Bi2Ca2Cd (Cmc21), indium atom occupying a cadmium lattice site, 1 in 6 by r2SCAN -> lattice constant a 4.773 Å, lattice constant b 17.83 Å, lattice constant c 7.434 Å, mean distance from the doped site to its 4 nearest neighbours 3.009 Å, change in volume per atom 0.372 %